HSE06 on r²SCAN geometries predicts that a Ga atom (neighbours O at 1.84, 1.84, 1.87 and 1.89 Å; nearest metal Ga at 3.11 Å; 2.43 Å from the defect) at interstitial H (charge 0; as unbonded H; nearest metals Ga at 2.4 Å, Ga at 2.4 Å, Ga at 2.5 Å, Ga at 2.7 Å and Ga at 3.0 Å) in Ga2O3 (amorphous) (remark: a learned potential made the glass; this method's Ga and In couplings were 30 to 70% too small in two measured radicals; the isotropic part lacks core polarization; this form is never the stable one in HSE06) has a ⁶⁹Ga isotropic hyperfine coupling constant of -51.1 MHz, a ⁶⁹Ga principal hyperfine coupling (smallest in magnitude) of -48.0 MHz, a ⁶⁹Ga hyperfine coupling Ayy (intermediate-magnitude principal value) of -52.3 MHz and a principal ⁶⁹Ga hyperfine coupling constant of largest magnitude of -52.9 MHz. HSE06 on r²SCAN geometries predicts that a Ga atom (neighbours O at 1.84, 1.85, 1.86 and 1.92 Å; nearest metal Zn at 2.82 Å; 4.86 Å from the defect) at an O vacancy holding one H (charge 0; as H on metal; the missing O was bonded to 1 Ga and 3 Zn; nearest metals Zn at 1.4 Å, Ga at 1.8 Å, Ga at 3.2 Å, Zn at 3.4 Å and Ga at 3.6 Å) in amorphous oxide with a metal composition of In:Ga:Zn = 1:3:2 (remark: not checked against measurements; a learned potential made the glass; this method's Ga and In couplings were 30 to 70% too small in two measured radicals; the isotropic part lacks core polarization; this form is never the stable one in HSE06) has a ⁶⁹Ga isotropic hyperfine coupling constant of 68.4 MHz, a ⁶⁹Ga principal hyperfine coupling (smallest in magnitude) of 65.6 MHz, a ⁶⁹Ga hyperfine coupling Ayy (intermediate-magnitude principal value) of 65.7 MHz and a principal ⁶⁹Ga hyperfine coupling constant of largest magnitude of 73.7 MHz. DFT-r2SCAN gives a Ga atom (neighbours O at 1.81, 1.83, 1.86 and 1.96 Å; nearest metal Zn at 2.74 Å; 4.65 Å from the defect) at an O vacancy (charge +1; the missing O was bonded to 3 Ga; nearest metals Ga at 1.8 Å, Ga at 1.9 Å, Ga at 2.7 Å, Ga at 3.4 Å and Zn at 3.4 Å) in amorphous Ga-Zn-O with Ga:Zn = 2:1 (remark: not checked against measurements; a learned potential made the glass; this method's Ga and In couplings were 30 to 70% too small in two measured radicals; the isotropic part lacks core polarization; this form is never the stable one in HSE06) a ⁶⁹Ga isotropic hyperfine coupling constant of 109 MHz, a ⁶⁹Ga principal hyperfine coupling (smallest in magnitude) of 106 MHz, a ⁶⁹Ga hyperfine coupling Ayy (intermediate-magnitude principal value) of 106 MHz and a principal ⁶⁹Ga hyperfine coupling constant of largest magnitude of 116 MHz. DFT-r2SCAN gives a Ga atom (neighbours O at 1.81, 1.88, 1.93 and 1.95 Å; H at 2.13 Å; nearest metal Ga at 2.86 Å; 2.13 Å from the defect) at interstitial H (charge 0; as H on metal; nearest metals Zn at 1.7 Å, Ga at 2.1 Å, Ga at 2.6 Å, Ga at 2.7 Å and Ga at 3.1 Å) in amorphous oxide with a metal composition of In:Ga:Zn = 1:4:1 (remark: a learned potential made the glass; this method's Ga and In couplings were 30 to 70% too small in two measured radicals; the isotropic part lacks core polarization; this form is never the stable one in HSE06) a ⁶⁹Ga isotropic hyperfine coupling constant of -92.0 MHz, a ⁶⁹Ga principal hyperfine coupling (smallest in magnitude) of -87.0 MHz, a ⁶⁹Ga hyperfine coupling Ayy (intermediate-magnitude principal value) of -93.0 MHz and a principal ⁶⁹Ga hyperfine coupling constant of largest magnitude of -95.0 MHz. DFT-r2SCAN gives a Ga atom (neighbours O at 1.81, 1.82, 1.87 and 1.92 Å; nearest metal Zn at 2.88 Å; 4.72 Å from the defect) at an O vacancy (charge +1; the missing O was bonded to 1 In, 1 Ga and 1 Zn; nearest metals In at 2.3 Å, Zn at 2.6 Å, Zn at 2.8 Å, Ga at 2.9 Å and In at 3.1 Å) in a-InGaZnO4 at a low density of 5.24 g/cm³ (remark: not checked against measurements; a learned potential made the glass; it may ionize in a larger cell; this method's Ga and In couplings were 30 to 70% too small in two measured radicals; the isotropic part lacks core polarization; this form is never the stable one in HSE06) a ⁶⁹Ga isotropic hyperfine coupling constant of 92.1 MHz, a ⁶⁹Ga principal hyperfine coupling (smallest in magnitude) of 88.9 MHz, a ⁶⁹Ga hyperfine coupling Ayy (intermediate-magnitude principal value) of 89.3 MHz and a principal ⁶⁹Ga hyperfine coupling constant of largest magnitude of 98.2 MHz. HSE06 on r²SCAN geometries gives a Ga atom (neighbours O at 1.88, 1.88, 2.03 and 2.06 Å; nearest metal Ga at 2.85 Å; 2.18 Å from the defect) with the most spin in its sphere at an O vacancy holding two H (charge +1; as one H on metal and a hydroxyl; the missing O was bonded to 3 Ga; nearest metals Ga at 1.8 Å, Ga at 1.9 Å, Ga at 2.3 Å, Zn at 2.8 Å and Ga at 3.0 Å) in amorphous Ga-Zn-O with Ga:Zn = 5:1 (remark: not checked against measurements; a learned potential made the glass; this method's Ga and In couplings were 30 to 70% too small in two measured radicals; the isotropic part lacks core polarization; this form is never the stable one in HSE06) a ⁶⁹Ga isotropic hyperfine coupling constant of 3032 MHz, a ⁶⁹Ga principal hyperfine coupling (smallest in magnitude) of 2960 MHz, a ⁶⁹Ga hyperfine coupling Ayy (intermediate-magnitude principal value) of 2963 MHz and a principal ⁶⁹Ga hyperfine coupling constant of largest magnitude of 3171 MHz. HSE06 on r²SCAN geometries predicts that a Ga atom (neighbours O at 1.82, 1.82 and 1.88 Å; nearest metal In at 3.01 Å; 1.71 Å from the defect) with the most spin in its sphere at an O vacancy (charge +1; the missing O was bonded to 2 In and 2 Ga; nearest metals Ga at 1.7 Å, In at 2.0 Å, In at 2.4 Å, Ga at 2.5 Å and Ga at 3.4 Å) in amorphous In-Ga-O with In:Ga = 1:2 (remark: not checked against measurements; a learned potential made the glass; this method's Ga and In couplings were 30 to 70% too small in two measured radicals; the isotropic part lacks core polarization; this form is never the stable one in HSE06) has a ⁶⁹Ga isotropic hyperfine coupling constant of 1064 MHz, a ⁶⁹Ga principal hyperfine coupling (smallest in magnitude) of 999 MHz, a ⁶⁹Ga hyperfine coupling Ayy (intermediate-magnitude principal value) of 1001 MHz and a principal ⁶⁹Ga hyperfine coupling constant of largest magnitude of 1192 MHz. HSE06 on r²SCAN geometries predicts that a Ga atom (neighbours O at 1.82, 1.85, 1.86 and 1.89 Å; nearest metal Ga at 3.09 Å; 4.36 Å from the defect) at an O vacancy (charge +1; the missing O was bonded to 3 Ga; nearest metals Ga at 1.8 Å, Ga at 2.2 Å, Ga at 2.2 Å, Ga at 2.7 Å and Ga at 3.4 Å) in amorphous In-Ga-O with In:Ga = 1:5 (remark: not checked against measurements; a learned potential made the glass; this method's Ga and In couplings were 30 to 70% too small in two measured radicals; the isotropic part lacks core polarization; this form is never the stable one in HSE06) has a ⁶⁹Ga isotropic hyperfine coupling constant of 92.0 MHz, a ⁶⁹Ga principal hyperfine coupling (smallest in magnitude) of 88.0 MHz, a ⁶⁹Ga hyperfine coupling Ayy (intermediate-magnitude principal value) of 89.0 MHz and a principal ⁶⁹Ga hyperfine coupling constant of largest magnitude of 98.0 MHz.